formula	symmetry	functional	specific surface energy [J/m²]
platinum monoboride(10-11) surface	R-3m	r²SCAN+D4	2.18